Computed values

Task: estimate the DFT-PBEsol result for the (001) surface of Nb2O2F3 (C2/c) (10.7 Å film).
Answer: surface energy γ 0.95 J/m2

Task: estimate the BEEF-vdW result for a (10-10) slab of LiYCu2P2 (No. 164) (10.2-Å-thick slab) (remark: doubtful: it includes the strain energy of another functional's geometry).
Answer: surface energy γ 1.44 J/m2

Q: What does MS-PBEl give for a (100) slab of RbNa2SbO4 (No. 121) (11.9-Å-thick slab) (remark: doubtful: it includes the strain energy of another functional's geometry)?
A: The surface energy γ is 0.42 J/m2.

Q: What does MS1 give for a (100) slab of NaAg2Cl3 (No. 139) (7.8-Å-thick slab) (remark: doubtful: it includes the strain energy of another functional's geometry)?
A: The surface energy γ is 0.28 J/m2.

Q: What does DFT-PBEsol give for a (110) slab of VRuCoGa (No. 99) (8.4-Å-thick slab)?
A: The surface energy γ is 1.96 J/m2.

Task: estimate the SevenNet-l3i5 (machine-learned potential) result for a (100) slab of BaZnO2 (No. 33) (15.8-Å-thick slab).
Answer: surface energy γ 0.24 J/m2

Q: What does SevenNet-l3i5 (machine-learned potential) give for a (100) slab of Cu7Al3 (No. 12) (12.8-Å-thick slab)?
A: The surface energy γ is 1.65 J/m2.

Q: What does r2SCAN+rVV10 give for a (111) slab of Y3Al (No. 221) (8.2-Å-thick slab) (remark: doubtful: it includes the strain energy of another functional's geometry)?
A: The surface energy γ is 1.18 J/m2.